DFT results

formula  symmetry  case  functional  result
Ga<sub>4</sub>Rh<sub>5</sub>Ti (110)  No. 123  8.3 Å thick layer  HSE06  density of states N(E) averaged over approximately E<sub>F</sub> ± 0.2 eV 0.304 states/eV per atom
In3P2As  Pmn21  -  r2SCAN  V/N 27 Å³/atom
cinnabar-type HgSe  P3221  Nb substituting for Hg, 1 in 12  rev-vdW-DF2  length of lattice vector a 4.192 Å; unit cell dimension c 10.03 Å; mean dopant-site bond length (CN = 2) 2.578 Å; lattice volume change on a per-atom basis -3.270 %
Cu<sub>2</sub>HPS<sub>4</sub>  No. 1  -  DD-r²SCANH  calculated band-gap energy 2.4 eV